Computed values

With r2SCAN, we obtain for MgAg8Cd3In4 in Pm-3m a shear modulus G of 19 GPa and an E-modulus of 52 GPa. Calculations on Sr2As in I4/mmm with r2SCAN yield a shear modulus G of 25 GPa and an E-modulus of 60 GPa. Calculations on Hf4TiN6 in No. 63 with r2SCAN yield a shear modulus G of 128 GPa and an E-modulus of 325 GPa. Calculations on Ca3Al2Ge2 in No. 71 with r2SCAN yield a shear modulus G of 38 GPa and an E-modulus of 91 GPa. Calculations on Co6Si2B in P-62m with r2SCAN yield a shear modulus G of 100 GPa and an E-modulus of 262 GPa. With r2SCAN+U, we obtain for Na3Ni2SbO6 in No. 12 a shear modulus G of 75 GPa and an E-modulus of 187 GPa. Calculations on V4SiC3 in No. 194 with r2SCAN yield a shear modulus G of 154 GPa and an E-modulus of 384 GPa. With r2SCAN+rVV10, we obtain for neodymium diselenide in No. 14 a shear modulus G of 42 GPa and an E-modulus of 105 GPa. Calculations on Sc4Al2O in No. 139 with r2SCAN+rVV10 yield a shear modulus G of 38 GPa and an E-modulus of 98 GPa. Calculations on SbSe2 in No. 12 with r2SCAN+rVV10 yield a shear modulus G of 14 GPa and an E-modulus of 35 GPa. With r2SCAN, we obtain for CsAg2BiS3 in No. 14 a shear modulus G of 9 GPa and an E-modulus of 25 GPa. Calculations on ScTi2Pb in No. 63 with PBEsol yield a shear modulus G of 49 GPa and an E-modulus of 124 GPa.